r2SCAN+rVV10 run on pristine copper (111) substrate, surface Cu atom (bonded to H and 9 Cu; level with the adsorbate-free surface's top heavy atom; one of 3 alike) beside reacted SiH3(OH) (split into H3OSi (on Cu) and H (on Cu)), 1.14 nm⁻² coverage (remark: other products may be lower) finished: Cu–H bond length = 1.73 angstrom, shortest Cu-Cu bond distance = 2.50 angstrom, largest bond length d(Cu–Cu) = 2.56 angstrom